First-principles data

compound; space group; case; functional; remark; highest phonon wavenumber at q = 0 (without LO–TO splitting) [1/cm]
HfZrCN; P3m1; -; PET-OMat-S (machine-learned potential); without LO-TO splitting; 682
Ag2HgSiTe4; I-42m; -; PBEsol; without LO-TO splitting; 341
TiSiO4; F-43m; -; PBE; without LO-TO splitting; 1052
MoSeTe; P-6m2, hexagonal; -; LDA; without LO-TO splitting; 342
ordered LiCl₀.₅Br₀.₅; P3m1, trigonal; biaxially strained by +2% in the (0001) plane; revPBE+D3(BJ); without LO-TO splitting; 372
SrHfP₂; R-3m, rhombohedral; external pressure of 1.5 GPa; PBEsol; without LO-TO splitting; 332
Ce₃Sn; Pm-3m, cubic; keeping the La₃Sn lattice; PET-OMat-S (machine-learned potential); without LO-TO splitting; 94
ordered Hf₀.₅Zr₀.₅Se₂; P-3m1, trigonal; biaxially strained by +2.25% in the (0001) plane; PBE+D3(BJ); without LO-TO splitting; 245